Simulation summary

Calculations on monoclinic Hf4 Se1 Te3 [C2] with mBEEF yield a HfSe–HfTe mixing energy (I41md endmembers as reference) of 36.09 meV/atom.